Simulation summary

compound  symmetry  functional  remark  result
Hf2TaS2Se4  P3m1  MS1  doubtful: it includes the strain energy of another functional's geometry  formation enthalpy -1.19 eV/atom
Sc2RuPt  Fm-3m  PBEsol+DMFT  -  largest lasting magnetic moment of any d shell in the paramagnetic regime 0.030 μB; highest instantaneous on-site magnetic moment of the d electrons 1.425 μB; m*/m_band 1.055
NaAgBaMnV₂O₈  P3m1  PBEsol  -  electron effective mass 1.21 m0
Sc3VRu4  R-3m  PBEsol  -  computed electronic band gap 0.00 eV